Calculations on YPd2B2C (space group I4/mmm, no. 139) with r2SCAN yield an abs. cross section per particle volume (small sphere in water, 400–700 nm) of 18 μm²/μm³ and an abs. cross section per particle volume (small sphere in water, 700–1350 nm) of 11 μm²/μm³. Calculations on hexagonal elpasolite Cs2NaAlF6 with r2SCAN yield a G-modulus of 21.2 GPa, a modulus of elasticity of 54.2 GPa, a ν of 0.28, a calculated density of 4.37 g/cm³, a bulk modulus −V(∂P/∂V) of 41.3 GPa and an elastic anisotropy (universal index) of 0.10. With r2SCAN+U, we obtain for Mg3Mn3O4(BO3)2 (space group P1, no. 1) a G-modulus of 72.3 GPa, a modulus of elasticity of 188 GPa, a ν of 0.30, a calculated density of 3.97 g/cm³, a bulk modulus −V(∂P/∂V) of 158 GPa and an elastic anisotropy (universal index) of 1.2. In experiments on Mg3Mn3O4(BO3)2 (pinakiolite, C2/m), the density is 3.88 g/cm³. With r2SCAN, we obtain for SrPd(SO4)2 (space group R-3, no. 148) an average Bader volume of Sr of 16.9 Å^3, an average Bader volume of Pd of 14.4 Å^3, an average Bader volume of S of 3.5 Å^3 and an average Bader volume of O of 13.6 Å^3.